1. amorphous In-Ga-Zn oxide (In:Ga:Zn = 1:3:2), O atom (bonded to 1 In, 1 Ga and 2 Zn; 2.98 Å from the defect) at an O vacancy holding two H (charge 0; as two H on metals; the missing O was bonded to 1 Ga and 3 Zn; nearest metals Ga at 1.8 Å, Zn at 2.0 Å, Zn at 2.2 Å, Zn at 2.2 Å and Ga at 3.0 Å): LAK on r²SCAN geometries (remark: such values missed their lab check; a learned potential made the glass) electric quadrupole coupling constant C_Q of the O-17 nucleus -2.62 MHz
2. low-density amorphous InGaZnO4 (4.75 g/cm³), O atom (bonded to 3 In and 1 Zn; 3.64 Å from the defect) at interstitial H (charge -1; as a hydroxyl; nearest metals Zn at 2.3 Å, In at 2.6 Å, In at 2.7 Å, In at 2.8 Å and Ga at 2.9 Å): LAK on r²SCAN geometries (remark: such values missed their lab check; a learned potential made the glass; metals trap two of the electrons, and in HSE06 such forms are almost never as stable as charge +1; includes a lasting rearrangement of the glass; the sign means little, as η is near 1) electric quadrupole coupling constant C_Q of the O-17 nucleus 1.73 MHz
3. amorphous In-Zn oxide (In:Zn = 1:2), O atom (bonded to 3 In; to 3 In and 1 Zn without the defect; 3.07 Å from the defect) at an O vacancy (charge +2; the missing O was bonded to 1 In and 3 Zn; nearest metals Zn at 2.0 Å, Zn at 2.2 Å, In at 2.4 Å, Zn at 2.7 Å and Zn at 3.3 Å): HSE06 on r²SCAN geometries (remark: such values missed their lab check; a learned potential made the glass; includes a lasting rearrangement of the glass) electric quadrupole coupling constant C_Q of the O-17 nucleus 2.35 MHz
4. amorphous-phase In2O3, O atom (bonded to 4 In; 3.06 Å from the defect) at an O vacancy (charge 0; the missing O was bonded to 4 In; nearest metals In at 1.8 Å, In at 2.0 Å, In at 2.6 Å, In at 3.0 Å and In at 3.7 Å): HSE06 on r²SCAN geometries (remark: such values missed their lab check; a learned potential made the glass; it may ionize in a larger cell) electric quadrupole coupling constant C_Q of the O-17 nucleus -3.21 MHz
5. In-Ga-Zn oxide (amorphous, 2:3:1 metal atomic ratio), O atom (bonded to 1 In, 2 Ga and 1 Zn; 3.45 Å from the defect) at interstitial H (charge +1; as a hydroxyl; nearest metals Ga at 2.4 Å, Zn at 2.8 Å, In at 2.8 Å, In at 3.4 Å and In at 3.5 Å): r²SCAN (remark: such values missed their lab check; a learned potential made the glass) electric quadrupole coupling constant C_Q of the O-17 nucleus -2.22 MHz, electric field gradient asymmetry parameter 0.84
6. amorphous In-Ga oxide (In:Ga = 1:1), O atom (bonded to 3 In; 3.26 Å from the defect) at interstitial H (charge -1; as a hydroxyl; nearest metals In at 2.7 Å, In at 2.7 Å, Ga at 2.9 Å, In at 3.0 Å and In at 3.0 Å): r²SCAN (remark: such values missed their lab check; a learned potential made the glass; metals trap two of the electrons, and in HSE06 such forms are almost never as stable as charge +1) electric quadrupole coupling constant C_Q of the O-17 nucleus 4.72 MHz, electric field gradient asymmetry parameter 0.53
7. In-Ga-Zn oxide (amorphous, 4:2:3 metal atomic ratio), O atom (bonded to 1 In, 1 Ga and 1 Zn; 4.00 Å from the defect) at interstitial H (charge -1; as a hydroxyl; nearest metals In at 2.3 Å, In at 2.5 Å, Zn at 2.5 Å, In at 2.6 Å and In at 2.8 Å): HSE06 on r²SCAN geometries (remark: such values missed their lab check; a learned potential made the glass; metals trap two of the electrons, and in HSE06 such forms are almost never as stable as charge +1) electric quadrupole coupling constant C_Q of the O-17 nucleus 4.95 MHz
8. In-Ga-Zn oxide (amorphous, 1:1:4 metal atomic ratio), O atom (bonded to 1 In and 2 Ga; 2.81 Å from the defect) at interstitial H (charge -1; as H on metal; nearest metals Zn at 1.6 Å, Zn at 1.7 Å, Zn at 2.9 Å, Ga at 3.2 Å and In at 3.5 Å): LAK on r²SCAN geometries (remark: such values missed their lab check; a learned potential made the glass; usually not the lowest form at this charge; includes a lasting rearrangement of the glass) electric quadrupole coupling constant C_Q of the O-17 nucleus 4.53 MHz
9. amorphous oxide of Ga and Zn in the atomic ratio 1:1, O atom (neighbours Ga at 1.85 Å (which has 4 O), Ga at 1.92 Å (4 O), Ga at 2.01 Å (5 O), Zn at 2.22 Å (4 O); 2.58 Å from the defect) at an O vacancy (charge +2; the missing O was bonded to 1 Ga and 3 Zn; nearest metals Ga at 2.1 Å, Zn at 2.2 Å, Zn at 2.2 Å, Zn at 2.2 Å and Ga at 3.0 Å): r²SCAN (remark: such values missed their lab check; a learned potential made the glass; includes a lasting rearrangement of the glass; the sign means little, as η is near 1) electric quadrupole coupling constant C_Q of the O-17 nucleus -3.12 MHz, electric field gradient asymmetry parameter 0.86
10. amorphous In-Ga-Zn oxide (In:Ga:Zn = 2:1:1), O atom (bonded to 1 In and 2 Ga; 3.10 Å from the defect) at an O vacancy (charge 0; the missing O was bonded to 2 In and 2 Zn; nearest metals In at 1.3 Å, In at 1.8 Å, Zn at 2.3 Å, Zn at 2.7 Å and Ga at 3.5 Å): LAK on r²SCAN geometries (remark: such values missed their lab check; a learned potential made the glass; includes a lasting rearrangement of the glass) electric quadrupole coupling constant C_Q of the O-17 nucleus 4.73 MHz
11. In-Ga-Zn oxide (amorphous, 3:1:1 metal atomic ratio), O atom (bonded to 3 In and 1 Ga; to 2 In and 1 Ga without the defect; 2.35 Å from the defect) at interstitial H (charge -1; as H on metal; nearest metals Ga at 1.6 Å, Ga at 2.1 Å, Ga at 3.1 Å, In at 3.2 Å and In at 3.2 Å): LAK on r²SCAN geometries (remark: such values missed their lab check; a learned potential made the glass; usually not the lowest form at this charge) electric quadrupole coupling constant C_Q of the O-17 nucleus -3.19 MHz
12. amorphous oxide of In and Zn in the atomic ratio 1:1, O atom (bonded to 4 In; 3.04 Å from the defect) at an O vacancy (charge +2; the missing O was bonded to 3 In and 2 Zn; nearest metals In at 2.0 Å, In at 2.4 Å, Zn at 2.5 Å, Zn at 2.7 Å and In at 2.7 Å): r²SCAN (remark: such values missed their lab check; a learned potential made the glass) electric quadrupole coupling constant C_Q of the O-17 nucleus 1.75 MHz, electric field gradient asymmetry parameter 0.85
13. amorphous-phase Ga2O3, O atom (bonded to 3 Ga; to 2 Ga without the defect; 3.66 Å from the defect) at interstitial H (charge -1; as a hydroxyl; nearest metals Ga at 2.6 Å, Ga at 2.6 Å, Ga at 2.8 Å, Ga at 2.9 Å and Ga at 3.1 Å): r²SCAN (remark: such values missed their lab check; a learned potential made the glass; metals trap two of the electrons, and in HSE06 such forms are almost never as stable as charge +1; includes a lasting rearrangement of the glass) electric quadrupole coupling constant C_Q of the O-17 nucleus 4.87 MHz, electric field gradient asymmetry parameter 0.73
14. amorphous oxide of Ga and Zn in the atomic ratio 5:1, O atom (bonded to 2 Ga and 1 Zn; 3.96 Å from the defect) at interstitial H (charge -1; as a hydroxyl; nearest metals Zn at 2.4 Å, Ga at 2.4 Å, Ga at 2.9 Å, Ga at 3.1 Å and Ga at 3.6 Å): LAK on r²SCAN geometries (remark: such values missed their lab check; a learned potential made the glass; metals trap two of the electrons, and in HSE06 such forms are almost never as stable as charge +1; includes a lasting rearrangement of the glass) electric quadrupole coupling constant C_Q of the O-17 nucleus 4.67 MHz
15. In-Ga-Zn oxide (amorphous, 1:2:1 metal atomic ratio), O atom (bonded to 2 Ga and 1 Zn; 2.87 Å from the defect) at interstitial H (charge -1; as a hydroxyl; nearest metals Zn at 2.5 Å, Zn at 2.5 Å, Zn at 2.5 Å, Ga at 3.2 Å and Ga at 3.2 Å): HSE06 on r²SCAN geometries (remark: such values missed their lab check; a learned potential made the glass; metals trap two of the electrons, and in HSE06 such forms are almost never as stable as charge +1; includes a lasting rearrangement of the glass) electric quadrupole coupling constant C_Q of the O-17 nucleus 5.18 MHz
16. In-Ga-Zn oxide (amorphous, 4:1:1 metal atomic ratio), O atom (bonded to 3 In and 1 Zn; 3.05 Å from the defect) at an O vacancy (charge +2; the missing O was bonded to 4 In; nearest metals In at 2.3 Å, In at 2.3 Å, In at 2.5 Å, In at 2.6 Å and Ga at 3.7 Å): HSE06 on r²SCAN geometries (remark: such values missed their lab check; a learned potential made the glass) electric quadrupole coupling constant C_Q of the O-17 nucleus 3.73 MHz
17. In-Ga-Zn oxide (amorphous, 5:1:3 metal atomic ratio), O atom (bonded to 1 In, 1 Ga and 2 Zn at 1.86 to 2.35 Å) (the higher in coupling of 2 such), defect-free, melt-quenched sample 1: r²SCAN with semicore states (remark: such values missed their lab check; a learned potential made the glass) electric quadrupole coupling constant C_Q of the O-17 nucleus 1.93 MHz
18. amorphous oxide of In and Zn in the atomic ratio 5:1, O atom (bonded to 1 In and 2 Zn; 3.73 Å from the defect) at an O vacancy (charge 0; the missing O was bonded to 1 In and 2 Zn; nearest metals In at 1.7 Å, Zn at 1.7 Å, Zn at 2.6 Å, In at 3.5 Å and In at 3.6 Å): LAK on r²SCAN geometries (remark: such values missed their lab check; a learned potential made the glass) electric quadrupole coupling constant C_Q of the O-17 nucleus 4.28 MHz
19. In-Ga-Zn oxide (amorphous, 1:4:1 metal atomic ratio), O atom (of a hydroxyl; neighbours Ga at 1.94 Å (which has 4 O), Zn at 2.04 Å (4 O); H at 0.970 Å; 0.97 Å from the defect) at interstitial H (charge +1; as a hydroxyl; nearest metals Ga at 2.5 Å, Zn at 2.5 Å, In at 3.0 Å, Ga at 3.4 Å and In at 3.4 Å): r²SCAN (remark: such values missed their lab check; a learned potential made the glass) electric quadrupole coupling constant C_Q of the O-17 nucleus -5.97 MHz, electric field gradient asymmetry parameter 0.57
20. amorphous In-Ga-Zn oxide (In:Ga:Zn = 2:1:2), O atom (bonded to 1 Ga and 3 Zn; 3.01 Å from the defect) at interstitial H (charge +1; as a hydroxyl; nearest metals Ga at 2.3 Å, Ga at 2.5 Å, Zn at 2.7 Å, Ga at 3.3 Å and In at 3.3 Å): r²SCAN (remark: such values missed their lab check; a learned potential made the glass; includes a lasting rearrangement of the glass) electric quadrupole coupling constant C_Q of the O-17 nucleus 2.56 MHz, electric field gradient asymmetry parameter 0.78
21. In-Ga-Zn oxide (amorphous, 2:2:1 metal atomic ratio), O atom (bonded to 1 In and 2 Ga; 3.54 Å from the defect) at interstitial H (charge -1; as a hydroxyl; nearest metals Ga at 2.4 Å, In at 2.4 Å, Zn at 2.5 Å, Zn at 2.7 Å and In at 3.1 Å): LAK on r²SCAN geometries (remark: such values missed their lab check; a learned potential made the glass; metals trap two of the electrons, and in HSE06 such forms are almost never as stable as charge +1; includes a lasting rearrangement of the glass) electric quadrupole coupling constant C_Q of the O-17 nucleus 5.21 MHz
22. In-Ga-Zn oxide (amorphous, 10:1:1 metal atomic ratio), O atom (bonded to 4 In at 2.19 to 2.25 Å), defect-free, melt-quenched sample 4: HSE06 on r²SCAN geometries (remark: such values missed their lab check; a learned potential made the glass) electric quadrupole coupling constant C_Q of the O-17 nucleus -2.09 MHz
23. amorphous oxide of In and Zn in the atomic ratio 2:1, O atom (bonded to 3 In and 1 Zn; 3.30 Å from the defect) at interstitial H (charge -1; as H on metal; nearest metals In at 1.8 Å, In at 2.1 Å, In at 2.7 Å, Zn at 3.1 Å and Zn at 3.4 Å): HSE06 on r²SCAN geometries (remark: such values missed their lab check; a learned potential made the glass; usually not the lowest form at this charge) electric quadrupole coupling constant C_Q of the O-17 nucleus -1.53 MHz
24. amorphous In-Ga-Zn oxide (In:Ga:Zn = 1:1:2), O atom (bonded to 2 In and 1 Ga; 3.22 Å from the defect) at an O vacancy (charge 0; the missing O was bonded to 1 In, 1 Ga and 2 Zn; nearest metals In at 1.5 Å, Zn at 2.2 Å, Zn at 2.3 Å, Ga at 2.7 Å and Zn at 3.5 Å): HSE06 on r²SCAN geometries (remark: such values missed their lab check; a learned potential made the glass) electric quadrupole coupling constant C_Q of the O-17 nucleus -4.52 MHz
25. In-Ga-Zn oxide (amorphous, 1:3:6 metal atomic ratio), O atom (bonded to 1 Ga and 3 Zn; 3.01 Å from the defect) at an O vacancy holding one H (charge +1; as H on metal; the missing O was bonded to 1 In, 1 Ga and 1 Zn; nearest metals Ga at 2.0 Å, Zn at 2.3 Å, In at 2.7 Å, Zn at 3.3 Å and Zn at 3.5 Å): HSE06 on r²SCAN geometries (remark: such values missed their lab check; a learned potential made the glass; includes a lasting rearrangement of the glass) electric quadrupole coupling constant C_Q of the O-17 nucleus -1.57 MHz